{"formula": "Hf4Ir3Pd", "sg": "No. 6", "xc": "r2SCAN", "⟨V_Bader⟩(Hf) [Å³]": 13.2, "⟨V_Bader⟩(Ir) [Å³]": 23.7, "⟨V_Bader⟩(Pd) [Å³]": 20.7}
{"formula": "Mg2Ir2Si", "sg": "Immm", "xc": "r2SCAN", "cell volume per atom [A^3/atom]": 17}
{"formula": "Sm3SbO7", "sg": "No. 63", "xc": "r2SCAN", "C44 [GPa]": 105, "C55 [GPa]": 89.3, "C66 [GPa]": 83.4}
{"formula": "frolovite (Ca[B(OH)4]2)", "xc": "r²SCAN+rVV10", "in-plane electron effective mass [m_0]": 0.55, "density of states effective mass for electrons [m_0]": 0.53, "effective DOS Nc (T = 300 K) [cm^-3]": 9.7e+18, "energy difference between the first and second conduction bands [eV]": 1.43, "effective mass (holes) [m_0]": 12, "in-plane hole effective mass m*h,∥ [m_0]": 14}
{"formula": "BaSrZnP2", "sg": "No. 36", "xc": "r²SCAN+rVV10", "incompressibility [GPa]": 49}
{"formula": "MgCu9In2", "sg": "No. 166", "xc": "r2SCAN", "bulk resistivity times mean free path along the axis where the product is largest [×10⁻¹⁶ Ω m²]": 11.5}
{"formula": "ScGa3", "sg": "P63/mmc", "xc": "r2SCAN", "interband contribution to ε2 at 3 eV": 23, "interband contribution to ε2 at 5 eV": 9.2}
{"formula": "CaAu3InAl", "sg": "No. 15", "xc": "r2SCAN", "spectral width of the hyperbolic regime [eV]": 0.00, "average interband ε₂ between 800 and 2500 nm": 53}
{"formula": "Li3AgAt4", "sg": "No. 121", "xc": "r²SCAN+rVV10", "energy separation between the two highest valence bands [eV]": 0.00}
{"formula": "Y2ZrSe5", "sg": "No. 62", "xc": "r2SCAN", "ΔHf [eV atom⁻¹]": -1.9}
{"formula": "CsLi2Sb", "sg": "No. 59", "xc": "r²SCAN+rVV10", "mh* (∥ a) [m_0]": 0.21, "mh* (∥ b) [m_0]": 0.70, "c-axis hole effective mass [m_0]": 24}
{"formula": "KPaAs2", "sg": "R-3m", "xc": "r²SCAN+rVV10 shifted to the HSE06 gap", "RI (long-wavelength limit)": 3.06, "optical dielectric constant": 9.36, "refractive index n (λ = 589 nm)": 4.66, "Δn(λ → ∞)": 0.716, "birefringence at a wavelength of 589 nm": 2.102, "direct absorption onset at α = 1 μm⁻¹ [eV]": 2.02}